Relaxed structures from a DFT study of Pt on Si's site at the 90° Shockley partial in Si (Fd-3m)

They can include metastable forms and reference structures, such as a clean host or a free molecule. Learned potentials proposed many of the starting structures, and made any amorphous part.

The defect in the dipole's cell (PtSi575, charge +2), relaxed in r2SCAN:
576
Lattice="18.8433 -18.9121 -0.0004 21.0148 18.9121 -0.0003 0 0 15.3992" pbc="T T T"
Si 16.453 -12.986 0.047
Si 18.67 -12.202 0.042
Si 25.257 -12.154 0.043
Si 11.93 -9.848 0.03
Si 18.637 -9.838 0.001
Si 14.168 -9.048 0
Si 9.706 -5.792 0.049
Si 30.733 3.384 0.045
Si 30.722 5.797 0.034
Si 32.951 6.666 0.044
Si 26.263 9.043 0.002
Si 21.791 9.845 -0.001
Si 28.497 9.852 0.031
Si 15.165 12.175 0.04
Si 21.757 12.208 0.042
Si 17.343 13.002 0.044
Si 21.006 -16.154 0.105
Si 16.558 -15.349 0.088
Si 23.082 -12.991 0.05
Si 7.477 -6.661 0.052
Si 9.696 -3.376 0.071
Si 31.806 -2.897 0.106
Si 5.07 -2.754 0.112
Si 35.358 2.761 0.096
Si 8.648 2.894 0.134
Si 4.343 3.565 0.106
Si 23.974 12.991 0.05
Si 17.238 15.356 0.1
Si 23.871 15.354 0.095
Si 19.42 16.16 0.103
Si 37.944 -0.393 0.187
Si 2.481 0.399 0.195
Si 35.687 0.404 0.244
Si 4.738 -0.398 0.263
Si 31.469 -0.604 0.408
Si 9.089 0.616 0.536
Si 29.276 -0.43 1.268
Si 11.36 0.626 1.426
Si 15.748 -0.396 1.692
Si 13.149 -3.476 1.827
Si 19.907 -3.539 1.835
Si 26.448 -3.533 1.832
Si 15.448 -2.742 1.822
Si 22.146 -2.739 1.833
Si 22.485 -0.395 1.789
Si 18.012 0.392 1.756
Si 24.791 0.382 1.772
Si 18.293 2.743 1.817
Si 24.997 2.734 1.827
Si 11.777 2.908 1.785
Si 27.296 3.433 1.811
Si 20.53 3.543 1.828
Si 13.99 3.599 1.802
Si 14.052 5.94 1.845
Si 15.291 -9.838 1.93
Si 21.949 -9.838 1.923
Si 28.517 -9.793 1.871
Si 17.523 -9.055 1.92
Si 24.147 -9.025 1.914
Si 30.724 -6.759 1.865
Si 17.558 -6.689 1.88
Si 24.173 -6.675 1.878
Si 13.084 -5.857 1.881
Si 19.791 -5.901 1.873
Si 26.379 -5.884 1.857
Si 28.633 -2.709 1.886
Si 27.356 5.833 1.88
Si 20.638 5.905 1.869
Si 16.26 6.703 1.866
Si 22.872 6.691 1.876
Si 9.685 6.802 1.864
Si 16.281 9.049 1.909
Si 22.904 9.057 1.919
Si 11.896 9.831 1.867
Si 25.136 9.837 1.928
Si 18.48 9.851 1.918
Si 17.691 -16.142 2.023
Si 19.894 -15.352 2.021
Si 13.089 -13.018 1.975
Si 19.784 -12.992 1.974
Si 15.315 -12.21 1.965
Si 21.985 -12.197 1.968
Si 10.814 -9.029 1.957
Si 10.827 -6.624 1.961
Si 32.911 -5.971 1.97
Si 6.322 -5.892 1.983
Si 32.847 -3.638 2.044
Si 6.246 -3.519 2.023
Si 34.984 -2.756 2.035
Si 8.468 -2.653 2.032
Si 31.957 2.659 2.006
Si 5.439 2.764 2.042
Si 34.179 3.522 2.005
Si 7.569 3.659 2.045
Si 7.506 5.991 1.974
Si 29.603 6.622 1.952
Si 29.612 9.028 1.955
Si 18.441 12.209 1.964
Si 25.111 12.21 1.969
Si 20.642 12.999 1.972
Si 20.532 15.358 2.02
Si 22.734 16.147 2.027
Si 1.408 -0.403 2.113
Si 39.014 0.408 2.109
Si 34.618 -0.409 2.195
Si 5.806 0.417 2.212
Si 8.086 -0.317 2.396
Si 32.332 0.323 2.353
Pt 28.087 0.17 3.213
Si 12.375 -0.308 3.42
Si 14.669 0.405 3.592
Si 12.025 -2.65 3.743
Si 19.092 -0.401 3.685
Si 25.838 -0.435 3.741
Si 21.352 0.401 3.69
Si 28.437 2.5 3.678
Si 14.999 2.751 3.719
Si 21.622 2.755 3.749
Si 17.223 3.536 3.743
Si 10.774 3.758 3.735
Si 25.223 -9.823 3.844
Si 14.165 -9.051 3.85
Si 20.846 -9.057 3.843
Si 27.42 -9.043 3.796
Si 14.195 -6.669 3.81
Si 20.875 -6.698 3.804
Si 27.417 -6.721 3.782
Si 29.628 -6.024 3.777
Si 16.449 -5.904 3.799
Si 23.087 -5.902 3.799
Si 29.627 -3.712 3.763
Si 23.186 -3.551 3.768
Si 16.552 -3.538 3.754
Si 18.813 -2.754 3.753
Si 25.394 -2.756 3.758
Si 23.885 3.536 3.751
Si 17.327 5.895 3.786
Si 23.98 5.9 3.796
Si 10.778 6.063 3.777
Si 12.996 6.748 3.772
Si 19.543 6.694 3.795
Si 26.236 6.657 3.8
Si 26.263 9.043 3.846
Si 12.996 9.071 3.792
Si 19.575 9.056 3.838
Si 15.197 9.838 3.836
Si 21.791 9.844 3.847
Si 16.551 -15.352 3.938
Si 16.449 -12.99 3.897
Si 23.08 -12.994 3.899
Si 18.666 -12.207 3.892
Si 25.255 -12.159 3.891
Si 11.928 -9.853 3.88
Si 18.631 -9.845 3.851
Si 7.477 -6.662 3.902
Si 9.706 -5.793 3.898
Si 9.697 -3.377 3.921
Si 35.35 2.758 3.948
Si 30.72 3.367 3.891
Si 30.717 5.787 3.886
Si 32.946 6.659 3.894
Si 28.497 9.85 3.879
Si 15.164 12.173 3.886
Si 21.757 12.208 3.89
Si 17.341 13.001 3.893
Si 23.974 12.991 3.898
Si 17.237 15.356 3.948
Si 23.872 15.353 3.944
Si 21.005 -16.155 3.954
Si 31.753 -2.857 3.972
Si 5.071 -2.754 3.961
Si 37.938 -0.394 4.039
Si 2.481 0.398 4.044
Si 8.648 2.893 3.983
Si 4.343 3.563 3.956
Si 19.419 16.16 3.952
Si 4.738 -0.398 4.113
Si 35.679 0.403 4.099
Si 31.219 -0.582 4.306
Si 9.091 0.616 4.386
Si 28.895 -0.589 5.23
Si 11.362 0.626 5.276
Si 15.746 -0.395 5.542
Si 22.389 -0.394 5.628
Si 18.01 0.392 5.604
Si 24.638 0.386 5.579
Si 11.777 2.909 5.634
Si 27.303 3.412 5.611
Si 28.517 -9.795 5.719
Si 30.729 -6.773 5.709
Si 17.553 -6.693 5.73
Si 24.154 -6.704 5.729
Si 13.082 -5.858 5.731
Si 19.784 -5.906 5.724
Si 26.36 -5.943 5.712
Si 26.412 -3.611 5.677
Si 13.148 -3.476 5.676
Si 19.891 -3.545 5.688
Si 28.615 -2.892 5.674
Si 15.447 -2.742 5.672
Si 22.122 -2.744 5.683
Si 18.291 2.743 5.665
Si 24.985 2.728 5.668
Si 20.527 3.544 5.674
Si 13.991 3.599 5.651
Si 27.351 5.816 5.703
Si 14.052 5.94 5.693
Si 20.637 5.906 5.717
Si 16.26 6.703 5.714
Si 22.87 6.693 5.722
Si 9.685 6.801 5.713
Si 11.9 9.821 5.715
Si 13.085 -13.018 5.825
Si 19.779 -12.997 5.823
Si 15.312 -12.213 5.815
Si 21.98 -12.206 5.818
Si 15.289 -9.84 5.78
Si 21.94 -9.85 5.774
Si 17.52 -9.059 5.77
Si 10.812 -9.032 5.806
Si 24.137 -9.047 5.766
Si 10.826 -6.626 5.811
Si 32.909 -5.969 5.81
Si 6.322 -5.893 5.831
Si 7.506 5.99 5.823
Si 29.596 6.616 5.797
Si 16.281 9.049 5.756
Si 29.609 9.024 5.804
Si 22.904 9.058 5.767
Si 25.136 9.838 5.774
Si 18.479 9.851 5.766
Si 18.441 12.209 5.811
Si 25.111 12.211 5.816
Si 20.643 12.998 5.82
Si 17.689 -16.144 5.871
Si 19.891 -15.355 5.87
Si 32.842 -3.635 5.878
Si 6.247 -3.52 5.872
Si 34.98 -2.758 5.879
Si 8.469 -2.653 5.881
Si 31.946 2.663 5.855
Si 5.439 2.764 5.891
Si 34.172 3.522 5.86
Si 7.57 3.658 5.895
Si 20.533 15.357 5.868
Si 22.735 16.147 5.876
Si 1.408 -0.404 5.961
Si 34.573 -0.417 6.023
Si 39.014 0.406 5.955
Si 5.808 0.416 6.06
Si 8.088 -0.316 6.245
Si 32.267 0.315 6.183
Si 12.375 -0.307 7.271
Si 27.988 0.318 7.266
Si 14.669 0.407 7.444
Si 19.072 -0.4 7.545
Si 25.711 -0.404 7.478
Si 27.422 -9.054 7.65
Si 27.423 -6.736 7.638
Si 29.641 -6.049 7.628
Si 16.446 -5.905 7.65
Si 23.09 -5.894 7.647
Si 29.644 -3.744 7.608
Si 16.546 -3.54 7.606
Si 23.19 -3.537 7.611
Si 18.805 -2.754 7.607
Si 25.409 -2.75 7.59
Si 12.025 -2.649 7.593
Si 21.321 0.406 7.551
Si 28.387 2.653 7.573
Si 14.998 2.754 7.571
Si 21.614 2.757 7.599
Si 17.222 3.536 7.593
Si 23.877 3.541 7.592
Si 10.774 3.757 7.585
Si 17.326 5.895 7.636
Si 23.977 5.904 7.643
Si 10.778 6.063 7.627
Si 12.997 6.745 7.623
Si 19.542 6.694 7.645
Si 26.235 6.654 7.635
Si 12.998 9.067 7.644
Si 16.449 -12.99 7.746
Si 23.079 -12.997 7.75
Si 18.666 -12.207 7.742
Si 25.255 -12.163 7.742
Si 11.926 -9.852 7.731
Si 18.632 -9.844 7.701
Si 25.223 -9.829 7.696
Si 14.164 -9.051 7.7
Si 20.847 -9.054 7.693
Si 14.194 -6.669 7.661
Si 20.877 -6.693 7.654
Si 9.706 -5.793 7.747
Si 30.721 3.377 7.75
Si 30.714 5.792 7.737
Si 32.944 6.662 7.745
Si 26.262 9.041 7.688
Si 19.574 9.056 7.687
Si 15.198 9.838 7.684
Si 21.79 9.845 7.696
Si 28.496 9.851 7.727
Si 15.164 12.174 7.729
Si 21.757 12.208 7.739
Si 17.342 13.001 7.741
Si 23.974 12.991 7.746
Si 21.005 -16.156 7.803
Si 16.552 -15.352 7.787
Si 7.477 -6.662 7.75
Si 9.697 -3.376 7.77
Si 31.773 -2.882 7.823
Si 5.072 -2.754 7.81
Si 35.35 2.758 7.794
Si 8.649 2.893 7.833
Si 4.343 3.561 7.806
Si 17.236 15.357 7.794
Si 23.872 15.353 7.792
Si 19.419 16.159 7.798
Si 37.926 -0.396 7.875
Si 2.485 0.397 7.89
Si 35.659 0.398 7.926
Si 4.741 -0.399 7.961
Si 31.317 -0.604 8.2
Si 9.091 0.615 8.237
Si 29.051 -0.62 9.088
Si 11.363 0.627 9.127
Si 15.741 -0.395 9.397
Si 24.658 0.408 9.422
Si 26.428 -3.589 9.518
Si 13.147 -3.475 9.527
Si 19.896 -3.541 9.536
Si 28.64 -2.893 9.502
Si 15.446 -2.742 9.525
Si 22.129 -2.737 9.53
Si 22.402 -0.386 9.469
Si 18.001 0.394 9.463
Si 18.289 2.745 9.517
Si 24.973 2.753 9.519
Si 11.777 2.91 9.485
Si 20.525 3.547 9.526
Si 27.272 3.491 9.505
Si 13.99 3.602 9.505
Si 14.05 5.945 9.549
Si 15.29 -9.838 9.629
Si 21.943 -9.846 9.623
Si 28.519 -9.8 9.573
Si 17.521 -9.056 9.62
Si 24.14 -9.041 9.614
Si 30.736 -6.782 9.566
Si 17.555 -6.691 9.58
Si 24.161 -6.696 9.576
Si 13.083 -5.856 9.581
Si 19.786 -5.903 9.574
Si 26.367 -5.927 9.554
Si 20.636 5.908 9.567
Si 27.338 5.867 9.569
Si 29.596 6.63 9.65
Si 16.261 6.702 9.565
Si 22.869 6.695 9.572
Si 9.686 6.797 9.565
Si 16.281 9.047 9.605
Si 22.903 9.06 9.616
Si 11.903 9.814 9.57
Si 18.48 9.85 9.617
Si 25.135 9.838 9.619
Si 17.691 -16.143 9.719
Si 19.893 -15.354 9.719
Si 13.088 -13.015 9.675
Si 19.781 -12.995 9.673
Si 15.315 -12.21 9.665
Si 21.982 -12.203 9.667
Si 10.813 -9.026 9.656
Si 10.827 -6.623 9.661
Si 32.918 -5.98 9.663
Si 6.322 -5.892 9.681
Si 32.858 -3.649 9.731
Si 6.246 -3.519 9.722
Si 34.989 -2.757 9.731
Si 8.468 -2.653 9.732
Si 31.958 2.662 9.708
Si 5.438 2.763 9.742
Si 34.18 3.526 9.707
Si 7.569 3.656 9.746
Si 7.506 5.988 9.675
Si 29.61 9.033 9.654
Si 18.441 12.207 9.66
Si 25.111 12.211 9.664
Si 20.643 12.997 9.669
Si 20.533 15.356 9.715
Si 22.736 16.145 9.724
Si 1.409 -0.406 9.803
Si 39.015 0.407 9.791
Si 34.618 -0.409 9.887
Si 5.806 0.415 9.911
Si 8.086 -0.316 10.096
Si 32.338 0.326 10.052
Si 12.376 -0.306 11.124
Si 28.042 0.33 11.068
Si 25.756 -0.392 11.306
Si 14.671 0.406 11.3
Si 25.425 -2.736 11.432
Si 12.025 -2.648 11.444
Si 19.085 -0.399 11.395
Si 21.339 0.408 11.402
Si 28.4 2.665 11.414
Si 15 2.752 11.421
Si 17.223 3.537 11.446
Si 23.873 3.548 11.45
Si 10.774 3.757 11.436
Si 25.224 -9.825 11.545
Si 14.167 -9.048 11.55
Si 20.851 -9.049 11.542
Si 27.421 -9.047 11.498
Si 14.196 -6.667 11.511
Si 20.883 -6.688 11.503
Si 27.424 -6.727 11.484
Si 29.642 -6.041 11.48
Si 16.449 -5.902 11.5
Si 23.097 -5.886 11.494
Si 29.652 -3.738 11.451
Si 16.551 -3.537 11.456
Si 23.203 -3.527 11.457
Si 18.812 -2.752 11.457
Si 21.613 2.761 11.451
Si 17.327 5.896 11.488
Si 23.975 5.912 11.496
Si 10.778 6.063 11.481
Si 19.544 6.694 11.498
Si 26.225 6.683 11.497
Si 12.994 6.754 11.48
Si 12.993 9.08 11.508
Si 19.575 9.056 11.539
Si 26.257 9.06 11.545
Si 15.2 9.832 11.535
Si 21.791 9.844 11.548
Si 16.559 -15.347 11.637
Si 16.454 -12.986 11.596
Si 23.08 -12.995 11.6
Si 18.67 -12.202 11.591
Si 25.255 -12.161 11.592
Si 11.929 -9.848 11.58
Si 18.636 -9.839 11.55
Si 7.477 -6.658 11.601
Si 9.707 -5.79 11.598
Si 9.696 -3.375 11.621
Si 35.36 2.763 11.643
Si 30.731 3.388 11.595
Si 30.719 5.801 11.585
Si 32.949 6.667 11.594
Si 28.496 9.856 11.579
Si 15.169 12.164 11.581
Si 21.757 12.207 11.59
Si 17.345 12.999 11.592
Si 23.975 12.988 11.598
Si 17.244 15.353 11.644
Si 23.871 15.351 11.643
Si 19.425 16.158 11.648
Si 21.005 -16.155 11.653
Si 31.785 -2.886 11.667
Si 5.07 -2.754 11.66
Si 37.96 -0.393 11.725
Si 2.477 0.397 11.74
Si 8.648 2.894 11.684
Si 4.343 3.562 11.655
Si 4.735 -0.399 11.811
Si 35.713 0.409 11.774
Si 31.346 -0.604 12.037
Si 9.089 0.616 12.087
Si 29.074 -0.598 12.901
Si 11.359 0.626 12.978
Si 15.753 -0.395 13.249
Si 28.649 -2.864 13.343
Si 22.434 -0.383 13.317
Si 18.02 0.392 13.319
Si 24.699 0.407 13.268
Si 11.777 2.908 13.336
Si 27.278 3.5 13.343
Si 28.517 -9.79 13.424
Si 17.559 -6.688 13.43
Si 24.166 -6.688 13.424
Si 30.719 -6.74 13.439
Si 13.084 -5.855 13.431
Si 19.792 -5.899 13.423
Si 26.371 -5.914 13.402
Si 26.44 -3.575 13.364
Si 13.15 -3.474 13.377
Si 19.906 -3.538 13.385
Si 15.449 -2.741 13.375
Si 22.143 -2.733 13.379
Si 18.293 2.743 13.369
Si 24.983 2.754 13.367
Si 20.529 3.543 13.382
Si 13.99 3.6 13.353
Si 14.052 5.941 13.397
Si 20.638 5.905 13.421
Si 27.341 5.873 13.413
Si 16.26 6.704 13.417
Si 22.872 6.692 13.43
Si 9.685 6.804 13.416
Si 11.892 9.845 13.433
Si 13.094 -13.009 13.524
Si 19.783 -12.993 13.523
Si 15.32 -12.205 13.515
Si 21.983 -12.2 13.517
Si 15.294 -9.834 13.479
Si 21.946 -9.842 13.473
Si 17.525 -9.053 13.47
Si 10.815 -9.025 13.506
Si 24.143 -9.035 13.463
Si 10.828 -6.621 13.511
Si 32.921 -5.988 13.511
Si 6.321 -5.892 13.533
Si 7.506 5.992 13.525
Si 29.599 6.632 13.5
Si 29.612 9.035 13.504
Si 16.282 9.05 13.46
Si 22.904 9.058 13.47
Si 25.136 9.838 13.48
Si 18.481 9.851 13.468
Si 18.442 12.208 13.513
Si 25.111 12.211 13.52
Si 20.643 12.998 13.521
Si 17.693 -16.142 13.571
Si 19.895 -15.352 13.57
Si 32.868 -3.664 13.571
Si 6.245 -3.519 13.573
Si 34.995 -2.76 13.577
Si 8.467 -2.653 13.582
Si 31.968 2.675 13.552
Si 5.438 2.764 13.592
Si 34.189 3.534 13.556
Si 7.569 3.659 13.596
Si 20.533 15.358 13.569
Si 22.735 16.146 13.577
Si 1.41 -0.404 13.661
Si 34.663 -0.407 13.714
Si 39.017 0.408 13.655
Si 5.803 0.416 13.76
Si 8.084 -0.316 13.945
Si 32.41 0.346 13.851
Si 28.077 0.347 14.872
Si 12.375 -0.308 14.971
Si 14.669 0.406 15.144
Si 25.797 -0.389 15.166
Si 28.404 2.677 15.248
Si 27.423 -9.033 15.35
Si 27.422 -6.708 15.338
Si 16.451 -5.902 15.349
Si 23.102 -5.881 15.344
Si 29.625 -3.628 15.344
Si 16.555 -3.537 15.305
Si 23.215 -3.522 15.308
Si 18.818 -2.752 15.306
Si 25.438 -2.727 15.282
Si 12.024 -2.649 15.293
Si 19.112 -0.401 15.25
Si 21.382 0.399 15.265
Si 14.999 2.751 15.27
Si 21.625 2.754 15.304
Si 17.223 3.537 15.295
Si 23.886 3.532 15.308
Si 10.773 3.758 15.285
Si 17.327 5.896 15.337
Si 23.982 5.898 15.35
Si 10.778 6.063 15.328
Si 12.995 6.749 15.324
Si 19.543 6.694 15.347
Si 12.996 9.073 15.348
Si 25.227 -9.817 15.395
Si 20.853 -9.047 15.392
Si 14.198 -6.666 15.36
Si 20.887 -6.685 15.353
Si 29.62 -5.964 15.355
Si 26.237 6.657 15.358
Si 19.575 9.056 15.389
Si 15.198 9.839 15.389
